We ran r2SCAN+rVV10 on the etch step (*Si)Si(OH)3 + H2O(g) + H2O(g) → *SiH + H2O(g) + Si(OH)4(g) (H2O breaking the last Si-Si back bond, with a second H2O as the proton's relay; once the site has reacted with 2 H2O) on Si(110) with a monolayer of H (one on each outermost Si atom) (1.25 nm² surface cell) (remark: this method missed its lab check on barriers; a lower path may exist; in some methods the barrier is that of a needless saddle; may include the relief of strain in an etched pit; the relay never takes the proton) and found that its reverse activation energy from an intermediate is 3.60 eV. When a Si dangling bond (backed by three C) near the interface of SiO2 on 4H-SiC(1-100) (0.2 Å into the 4H-SiC from interface 1, total charge 0, reaction: Si• + H2O → Si-OH + H) is calculated with r2SCAN+rVV10 (remark: one path at one site in one model; the products have a lower arrangement; not checked against measurements), the backward barrier is 0.63 eV and the energy of reaction (final minus initial state) is 0.40 eV.